Calculated properties

tetragonal ordered Hf0.75Zr0.25O2 (P-42m, no. 111) by HSE06 => calculated direct gap Eg,dir 6.217 eV
monoclinic Al6As2PSb3 (Cm, no. 8), [100]–[010] shear strain: +1.5% by RPBE => calculated direct gap Eg,dir 0.488 eV
HfSnO4 (Cmmm), +1.6% biaxial strain in the (010) plane, other dimensions held by HSE06@PBE => calculated direct gap Eg,dir 3.826 eV
orthorhombic zirconium orthogermanate (Pmn2_1, no. 31), (100) in-plane biaxial strain of +1.5% by MS2 => calculated direct gap Eg,dir 2.061 eV
wurtzite zinc(II) sulfide (P6_3mc, no. 186), (11-20) in-plane biaxial strain of -3.6% by PBE => calculated direct gap Eg,dir 2.190 eV [experiment: unstrained ZnS (2H, P63mc): band gap 3.91 eV (2 K, gap at Gamma)]
InGaAlN3 (Cm) by LDA => calculated direct gap Eg,dir 1.247 eV
Hf3S5Se, ultrathin sheet, both in-plane lattice constants changed by +1.5% by LDA => calculated direct gap Eg,dir 1.629 eV
orthorhombic ZrSi2O6 (C222, no. 21), (100) in-plane biaxial strain of -4.5%, no out-of-plane cell relaxation by HSE06@PBE => calculated direct gap Eg,dir 6.931 eV